[WC] NaRhCl6 (space group No. 148) (remark: without LO-TO splitting): highest optical phonon frequency at Γ = 337 1/cm
[GGA-PBEsol] LiNbOsPb (space group No. 216): atomic volume = 16.2 A^3/atom
[PET-OMat-S (machine-learned potential)] Na2HgSe2 (space group No. 139), +1.6% biaxial strain in the (001) plane, other dimensions held: elastic strain energy = 2.052 meV per atom, mean in-plane stress (negative in compression) = 0.650 GPa
[HSE] Mo2Zn (space group No. 164): bulk modulus = 217 GPa
[DD-r2SCANH] dehydroxylated pyrophyllite (Al2Si4O11) (space group No. 2), -0.75% uniaxial strain along [010]: calculated bandgap = 8.81 eV
[r2SCAN+SOC] InGa5B2Sb8 (space group No. 160): enthalpy of formation = 0.05 eV atom⁻¹
[GGA-PBEsol] ScSbSe (space group No. 129): atomic volume = 23.1 A^3/atom
[MS-B86bl] Cu3AsSe4 (space group No. 121), +1.5% shear strain between [110] and [001]: calculated bandgap = 0.00 eV [measured: unstrained Cu3AsSe4 (I-42m): band gap = 0.88 eV (298 K)]